Crystal	Case	Functional	Remark	ΔE of the conversion reaction [eV]
bare CaO(100) surface	reaction Ca* + SiF4(g) → [1 Si in Ca's place, with 2 F adsorbed]* + CaF2(g) at a top Ca atom (originally bonded to 5 O), A = 1.37 nm² per surface cell	HSE06-D3(BJ)//r2SCAN+rVV10	not checked against measurements	0.40
bare rutile-phase SnO2(110) slab	reaction Sn* + GeCl4(g) → [1 Ge in Sn's place]* + SnCl4(g) at a top Sn atom (originally bonded to 5 O), A = 1.29 nm² per surface cell	ωB97M-V//r2SCAN+rVV10	not checked against measurements; sensitive to the slab's thickness	0.35
bare Cu2O(111) surface	reaction Cu* + NbCl5(g) → [1 Nb in Cu's place, with 4 Cl adsorbed]* + CuCl(g) at a top Cu atom (originally bonded to 1 O), A = 1.24 nm² per surface cell	rev-vdW-DF2//r2SCAN+rVV10	not checked against measurements; a state may be metastable; another spin state is close in energy; its electronic state is in doubt	-2.19
bare bixbyite-type Y2O3(111)	reaction Y* + SiBr4(g) → [1 Si in Y's place, with 1 Br adsorbed]* + YBr3(g) at a top Y atom (originally bonded to 5 O), A = 1.94 nm² per surface cell	RPBE//r2SCAN+rVV10	not checked against measurements	-1.97
bare rutile TiO2(110)	reaction Ti* + 2 In(CH3)3(g) → [2 In in Ti's place, with 2 CH3 adsorbed]* + Ti(CH3)4(g) at a top Ti atom (originally bonded to 5 O), 1.15 nm² cell	RPBE//r2SCAN+rVV10	not checked against measurements; a state may be metastable; sensitive to the slab's thickness; the new atom lies far from the old one's site	2.78
amorphous SiO2 with 1.4 free OH per nm²	reaction Si* + WCl6(g) → [1 W in Si's place, with 2 Cl adsorbed]* + SiCl4(g) at a top Si atom (originally bonded to 4 O), 1.45 nm² cell	ωB97M-V//r2SCAN+rVV10	not checked against measurements; a state may be metastable; another Si also takes a fifth neighbour, which the equation doesn't show; one patch of a glass that a learned potential made; the site is in a strained three-membered ring; the surface is metastable, as it has a lower form	-1.67
m-ZrO2(-111), clean surface	reaction Zr* + GeCl4(g) → [1 Ge in Zr's place]* + ZrCl4(g) at a top Zr atom (originally bonded to 6 O), A = 1.33 nm² per surface cell	HSE06-D3(BJ)//r2SCAN+rVV10	not checked against measurements	2.52
bare NiO(100)	reaction Ni* + GaCl3(g) → [1 Ga in Ni's place, with 1 Cl adsorbed]* + NiCl2(g) at a top Ni atom (originally bonded to 5 O), 1.38 nm² cell	rev-vdW-DF2//r2SCAN+rVV10	not checked against measurements	-0.16